Crystal; Case; Theory; Result
the second transition state in the aqueous cleavage of the Ge-H bond of Ge(GeH3)(OH)2-H (a cluster model of germanium) by water; "3 further explicit waters, in pure water, associative path; at this point: Ge-H breaks and H transfer"; ωB97M-V/SMD//B3LYP-D4; "Wiberg bond order between the central Ge and the leaving H 0.38; net atomic charge of the germanium centre from intrinsic atomic orbitals 1.22 e; leaving H atom charge (IAO) -0.26 e"
the transition state in the aqueous cleavage of the Ge-H bond of GeH(GeH3)2-H (a cluster model of germanium) by HF; "2 further explicit waters, etchant at 1 mol/L, direct path with no adduct; at this point: Ge-F forms, Ge-H breaks and H transfer"; ωB97M-V/SMD//B3LYP-D4; "Wiberg bond order between the central Ge and the leaving H 0.49; net atomic charge of the germanium centre from intrinsic atomic orbitals 0.42 e; leaving H atom charge (IAO) -0.25 e; forming-bond Ge–F Wiberg index 0.30"